Simulation summary

When gaseous TiF(OH)2 (name: fluorodihydroxotitanium) is calculated with PBE0-D3(BJ)//ωB97X-D3(BJ) (remark: not checked against measurements), the first vertical ionization energy is 8.31 eV, the adiabatic ionisation energy is 7.94 eV, the E(neutral) − E(anion) with both at the neutral equilibrium geometry is 0.04 eV, the adiabatic electron affinity is 0.29 eV and the VDE (anion) is 0.84 eV.

When gaseous Pd(CO)3 (name: tricarbonylpalladium) is calculated with PBE0-D3(BJ)//ωB97X-D3(BJ) (remark: not checked against measurements), the first vertical ionization energy is 9.16 eV, the adiabatic ionisation energy is 8.33 eV, the E(neutral) − E(anion) with both at the neutral equilibrium geometry is 0.80 eV, the adiabatic electron affinity is 0.97 eV and the VDE (anion) is 1.07 eV.

When gaseous BBr3(OMe2) (name: tribromo(dimethyl ether)boron) is calculated with PBE0-D3(BJ)//ωB97X-D3(BJ) (remark: not checked against measurements), the first vertical ionization energy is 9.12 eV, the adiabatic ionisation energy is 8.86 eV, the adiabatic EA (anion relaxes to weakly associated fragments) is 2.03 eV and the anion vertical detachment energy (anion consists of loosely bound fragments) is 4.80 eV.

We ran PBE0-D3(BJ)//ωB97X-D3(BJ) on gaseous Fe(CO)3(PH3) (name: tricarbonyl(phosphine)iron) (remark: not checked against measurements; a ground state's spin is unsure) and found that its first vertical ionization energy is 7.35 eV, its adiabatic ionisation energy is 6.74 eV and its E(neutral) − E(anion) with both at the neutral equilibrium geometry is 0.93 eV.

We ran ωB97M-V//ωB97X-D3(BJ) on gaseous Ru(MeCp)H (name: hydrido(methylcyclopentadienyl)ruthenium) (remark: not checked against measurements) and found that its first vertical ionization energy is 7.25 eV, its adiabatic ionisation energy is 6.94 eV and its E(neutral) − E(anion) with both at the neutral equilibrium geometry is 0.27 eV.

When gaseous SiOCl (name: chlorooxosilicon) is calculated with B2GP-PLYP-D3(BJ)//ωB97X-D3(BJ) (remark: not checked against measurements), the first vertical ionization energy is 10.14 eV, the E(neutral) − E(anion) with both at the neutral equilibrium geometry is 2.53 eV, the adiabatic electron affinity is 3.08 eV and the VDE (anion) is 3.68 eV.

We ran r²SCAN-D4//ωB97X-D3(BJ) on gaseous TeI4 (name: tellurium tetraiodide) (remark: not checked against measurements) and found that its first vertical ionization energy is 8.31 eV, its adiabatic ionisation potential (AIP) for forming the rearranged cation is 7.96 eV and its adiabatic electron affinity is 3.78 eV.

When gaseous SbMe2(NHMe) (name: dimethyl(methylamido)antimony) is calculated with CCSD(T)//ωB97X-D3(BJ) (remark: not checked against measurements), the first vertical ionization energy is 8.47 eV and the adiabatic ionisation energy is 7.64 eV.

We ran ωB97M-V//ωB97X-D3(BJ) on gaseous CoCp2 (name: bis(cyclopentadienyl)cobalt) (remark: the double hybrid and the other functionals disagree; a ground state's spin is unsure) and found that its first vertical ionization energy is 5.74 eV and its adiabatic ionisation energy is 5.57 eV.

We ran B2GP-PLYP-D3(BJ)//ωB97X-D3(BJ) on gaseous HfF4(NHMe2) (name: (dimethylamine)tetrafluorohafnium) (remark: not checked against measurements) and found that its first vertical ionization energy is 11.38 eV and its adiabatic ionisation potential (AIP) for forming the cation as weakly bound fragments is 9.05 eV.

When gaseous ZnH(OiPr) (name: hydrido(isopropoxo)zinc) is calculated with PBE0-D3(BJ)//ωB97X-D3(BJ) (remark: not checked against measurements), the first vertical ionization energy is 9.28 eV and the adiabatic ionisation energy is 8.86 eV.

We ran ωB97M-V//ωB97X-D3(BJ) on gaseous CO (name: carbon monoxide) and found that its first vertical ionization energy is 14.23 eV and its adiabatic ionisation energy is 14.21 eV.

We ran ωB97M-V//ωB97X-D3(BJ) on gaseous MoCp(CO)2(NO) (name: dicarbonyl(cyclopentadienyl)(nitrosyl)molybdenum) (remark: not checked against measurements; the double hybrid and the other functionals disagree) and found that its first vertical ionization energy is 7.74 eV and its adiabatic ionisation energy is 7.39 eV.

When gaseous Zr(SiH3)4 (name: tetrakis(silyl)zirconium) is calculated with CCSD(T)//ωB97X-D3(BJ) (remark: not checked against measurements), the first vertical ionization energy is 9.03 eV, the adiabatic ionisation potential (AIP) for forming the rearranged cation is 6.42 eV, the E(neutral) − E(anion) with both at the neutral equilibrium geometry is 2.16 eV, the adiabatic electron affinity is 2.53 eV and the VDE (anion) is 2.69 eV.

When gaseous SnMe3F (name: fluorotrimethyltin) is calculated with B2GP-PLYP-D3(BJ)//ωB97X-D3(BJ) (remark: not checked against measurements), the first vertical ionization energy is 10.13 eV and the adiabatic ionisation energy is 9.17 eV.

We ran r²SCAN-D4//ωB97X-D3(BJ) on gaseous GeCl2(CO) (name: carbonyldichlorogermanium) (remark: not checked against measurements) and found that its first vertical ionization energy is 9.88 eV, its adiabatic ionisation energy is 9.30 eV, its E(neutral) − E(anion) with both at the neutral equilibrium geometry is 0.66 eV, its adiabatic electron affinity is 1.71 eV and its VDE (anion) is 2.11 eV.

When gaseous Zn(CH2SiMe3)Cl (name: chloro(trimethylsilylmethyl)zinc) is calculated with r²SCAN-D4//ωB97X-D3(BJ) (remark: this method's mean absolute error is over its lab check's limit), the first vertical ionization energy is 9.46 eV.

When gaseous In(OEt) (name: ethoxoindium) is calculated with ωB97M-V//ωB97X-D3(BJ) (remark: not checked against measurements), the first vertical ionization energy is 8.62 eV, the adiabatic ionisation energy is 8.18 eV, the adiabatic electron affinity is 0.15 eV and the VDE (anion) is 0.21 eV.

When gaseous BH2(CO) (name: carbonyldihydridoboron) is calculated with r²SCAN-D4//ωB97X-D3(BJ) (remark: not checked against measurements), the first vertical ionization energy is 9.19 eV, the adiabatic ionisation energy is 8.98 eV, the E(neutral) − E(anion) with both at the neutral equilibrium geometry is 0.88 eV, the adiabatic electron affinity is 1.04 eV and the VDE (anion) is 1.12 eV.

When gaseous ZrH2Cl (name: chlorodihydridozirconium) is calculated with PBE0-D3(BJ)//ωB97X-D3(BJ) (remark: not checked against measurements; a structure keeps a stray imaginary mode), the first vertical ionization energy is 7.90 eV, the adiabatic ionisation energy is 7.48 eV and the E(neutral) − E(anion) with both at the neutral equilibrium geometry is 0.94 eV.

When gaseous GeCl3(NHtBu) (name: (tert-butylamino)trichlorogermane) is calculated with r²SCAN-D4//ωB97X-D3(BJ) (remark: not checked against measurements), the first vertical ionization energy is 9.09 eV, the adiabatic electron affinity is 1.52 eV and the VDE (anion) is 3.05 eV.

When gaseous InH2Me (name: dihydrido(methyl)indium) is calculated with r²SCAN-D4//ωB97X-D3(BJ) (remark: not checked against measurements), the first vertical ionization energy is 9.53 eV, the adiabatic ionisation energy is 8.51 eV, the E(neutral) − E(anion) with both at the neutral equilibrium geometry is 0.24 eV, the adiabatic electron affinity is 0.52 eV and the VDE (anion) is 1.14 eV.

When gaseous SiH2(NSi2H6) (name: (disilylamido)dihydridosilicon) is calculated with CCSD(T)//ωB97X-D3(BJ) (remark: not checked against measurements), the first vertical ionization energy is 7.73 eV, the adiabatic ionisation energy is 6.58 eV, the E(neutral) − E(anion) with both at the neutral equilibrium geometry is 0.88 eV, the adiabatic electron affinity is 1.74 eV and the VDE (anion) is 2.56 eV.

We ran B2GP-PLYP-D3(BJ)//ωB97X-D3(BJ) on gaseous RhCp(CO)(PH3) (name: carbonyl(cyclopentadienyl)(phosphine)rhodium) (remark: not checked against measurements) and found that its first vertical ionization energy is 7.07 eV, its adiabatic ionisation energy is 6.89 eV, its adiabatic electron affinity is 0.25 eV and its VDE (anion) is 1.07 eV.